DFT results

HSE06 (relaxed in HSE06) predicts that substitutional N at the O site in low-density amorphous InGaZnO4 (ρ = 5.53 g/cm³) (O site with Ga–O = 1.87 Å and In–O = 2.11, 2.24, 2.42 Å before defect formation) (remark: a learned potential made the glass; not checked against measurements, and a related check on crystals missed; one site in one model; includes a lasting rearrangement of the glass) has a donor ionization energy (+/0) of 0.19 eV, a (+/−) defect level above the top of the valence band of 1.85 eV and a (+/0) defect level above the top of the valence band of 2.30 eV.